Computed values

According to r2SCAN+rVV10, Hf$_{0.5}$Zr$_{0.5}$O$_{2}$ in the tetragonal P42/nmc phase (-2% biaxial strain relative to the polar phase's (101) plane, lowest-energy orientation for this phase, one Hf$_{16}$Zr$_{16}$O$_{64}$ SQS cell) has a mean bond length of Hf of 2.126 Å.